{"formula": "Al5Rh2Hf", "sg": "I4/mmm", "xc": "OFR2", "electronic DOS in a window of about ±0.4 eV centered on the Fermi energy [states/eV per atom]": 0.385}
{"formula": "Cu4Mn3Ge2", "sg": "P-62m", "case": "As_Ge defect, 1 of 6 replaced", "xc": "BEEF-vdW", "electronic DOS in a window of about ±0.4 eV centered on the Fermi energy [states/eV per atom]": 0.552, "spin polarisation in the vicinity of the Fermi level [%]": -27.54, "highest spin moment of any atom [μB]": 3.142}
{"formula": "CuSbTe", "sg": "P213", "case": "S_Te defect, 1 of 8 replaced", "xc": "r2SCAN meta-GGA", "electronic DOS in a window of about ±0.4 eV centered on the Fermi energy [states/eV per atom]": 0.490}
{"formula": "CrTaHf", "sg": "Imma", "xc": "r2SCAN+rVV10", "electronic DOS in a window of about ±0.4 eV centered on the Fermi energy [states/eV per atom]": 0.952}
{"formula": "Ni2PdCo", "sg": "Cm", "xc": "r2SCAN+rVV10", "electronic DOS in a window of about ±0.4 eV centered on the Fermi energy [states/eV per atom]": 1.048, "spin polarisation in the vicinity of the Fermi level [%]": -67.28, "highest spin moment of any atom [μB]": 2.079}
{"formula": "Pt2SSe2Te", "sg": "Cm", "case": "N_S defect (site 1 of 2), 1 of 6 replaced", "xc": "HISS", "electronic DOS in a window of about ±0.4 eV centered on the Fermi energy [states/eV per atom]": 0.102}
{"formula": "Ta2W3Mo2", "sg": "C2/m", "xc": "r2SCAN meta-GGA", "electronic DOS in a window of about ±0.4 eV centered on the Fermi energy [states/eV per atom]": 0.515}
{"formula": "AuCu2Ag5", "sg": "Pmm2", "xc": "HSE06 hybrid DFT", "electronic DOS in a window of about ±0.4 eV centered on the Fermi energy [states/eV per atom]": 0.226}